Computed values

With PET-OMat-S (machine-learned potential), we obtain for ZnLi3Co8Ge4 in I4/mmm a transverse sound velocity vt of the polycrystalline aggregate of 2.997 km/s and a θD from elastic constants of 437.8 K.
Calculations on Ba2ZnSn in Fm-3m with PBEsol (remark: without LO-TO splitting) yield a top zone-centre optical mode of 98 cm-1.